Simulation summary

DFT-r2SCAN run on H4PbNCl3 (space group No. 146), [1-100]–[0001] shear strain: +2.25% finished: mean NN distance = 1.638 Å, shortest Cl–neighbor distance in the first coordination shell = 2.253 Å, maximum distance from Cl to its first-shell neighbors = 2.265 Å
DFT-HSE06 run on Hf3Ba4O10 (space group No. 139), [100]–[001] shear strain: +1.5% finished: mean NN distance = 2.248 Å, shortest O–neighbor distance in the first coordination shell = 2.072 Å, maximum distance from O to its first-shell neighbors = 2.114 Å
DFT-r2SCAN run on AgBiOTe (space group P4/nmm), +1.5% shear strain between [001] and [110] finished: mean NN distance = 2.619 Å, shortest Ag–neighbor distance in the first coordination shell = 2.878 Å, maximum distance from Ag to its first-shell neighbors = 2.913 Å
DFT-r2SCAN run on LaAgTe (space group P4/nmm), +1.5% uniaxial strain along [100], other dimensions held finished: mean NN distance = 3.236 Å, shortest La–neighbor distance in the first coordination shell = 3.265 Å, maximum distance from La to its first-shell neighbors = 3.350 Å
r2SCAN+D3(BJ) run on Ta4Se3S5 (space group No. 156), lattice parameters set to Pd4Se3S5 values finished: mean NN distance = 2.442 Å, avg. NN distance at the Ta site (6 neighbors) = 2.509 Å
DFT-r2SCAN run on Pb2CsF5 (space group No. 139), +1.6% strain along [100], no Poisson relaxation finished: mean NN distance = 2.456 Å, shortest Pb–neighbor distance in the first coordination shell = 2.309 Å, maximum distance from Pb to its first-shell neighbors = 2.429 Å
r2SCAN+rVV10 run on Mo3TiSe2Te6 (space group No. 156), +2% strain along [1-100], no Poisson relaxation finished: mean NN distance = 2.672 Å, shortest Ti–neighbor distance in the first coordination shell = 2.538 Å, maximum distance from Ti to its first-shell neighbors = 2.800 Å
DFT-r2SCAN run on HgZnSeTe (space group No. 156), +3% biaxial strain parallel to (001), zero out-of-plane strain finished: mean NN distance = 2.634 Å, shortest Se–neighbor distance in the first coordination shell = 2.469 Å, maximum distance from Se to its first-shell neighbors = 2.731 Å
DFT-r2SCAN run on In2Ag2Se3S (space group No. 6), +2% strain along [010], no Poisson relaxation finished: mean NN distance = 2.520 Å, shortest S–neighbor distance in the first coordination shell = 2.404 Å, maximum distance from S to its first-shell neighbors = 2.520 Å
DFT-r2SCAN run on Zn4CaSe4Te (space group No. 44), [100]–[010] shear strain: +3% finished: mean NN distance = 2.530 Å, shortest Ca–neighbor distance in the first coordination shell = 2.798 Å, maximum distance from Ca to its first-shell neighbors = 2.800 Å
DFT-r2SCAN run on face-centered cubic gold, +3% strain along [110], no Poisson relaxation finished: mean NN distance = 2.916 Å, shortest Au–neighbor distance in the first coordination shell = 2.916 Å, maximum distance from Au to its first-shell neighbors = 3.004 Å
DFT-r2SCAN run on Si7C (space group No. 38), lattice parameters set to Ge7C values finished: mean NN distance = 2.228 Å, first-shell ⟨d⟩ at the Si site = 2.366 Å
DFT-r2SCAN run on Al4PAs3 (space group No. 25), -4.5% strain along [001], no Poisson relaxation finished: mean NN distance = 2.381 Å, shortest As–neighbor distance in the first coordination shell = 2.413 Å, maximum distance from As to its first-shell neighbors = 2.427 Å
DFT-r2SCAN run on NiPt (space group No. 166), +1% biaxial strain parallel to (11-20), zero out-of-plane strain finished: mean NN distance = 2.650 Å, shortest Ni–neighbor distance in the first coordination shell = 2.650 Å, maximum distance from Ni to its first-shell neighbors = 2.720 Å
DFT-r2SCAN run on alpha-bismuth sesquioxide (space group No. 14), +1.6% biaxial strain parallel to (001), zero out-of-plane strain finished: mean NN distance = 2.146 Å, shortest Bi–neighbor distance in the first coordination shell = 2.120 Å, maximum distance from Bi to its first-shell neighbors = 2.855 Å
DFT-r2SCAN run on ZnCuSrBa (space group No. 160), lattice parameters set to BaSrPtZn values finished: mean NN distance = 2.945 Å, avg. NN distance at the Cu site (3 neighbors) = 2.582 Å